ωB97M-V/C-PCM//B3LYP-D4 predicts that H<sub>3</sub>PO<sub>4</sub>-mediated Ti–O bond scission in the TiO<sub>2</sub> model cluster Ti(OH)<sub>3</sub>-OTi(OH)<sub>3</sub> in water (extra explicit waters: 3, etchant: 1 M, path: new group binds to the metal first) (remark: this method missed its lab check; rough, as its top isn't a saddle; B3LYP-D4 and ωB97M-V disagree, so the saddle may be misplaced; the metal has fewer neighbors than in many solids, so may react far more easily than its film; the metal may hold too few waters; ωB97M-V's barriers on metals are below measured ones; forms with a further bridge, which can be much lower, were left out) has a largest free energy barrier at 25 °C measured from the reactants or any preceding minimum of 57.1 kJ mol⁻¹ and a base-10 logarithm of the per-bond Eyring rate in s⁻¹ at 25 °C and an etchant concentration of 1 mol L⁻¹ of 2.8.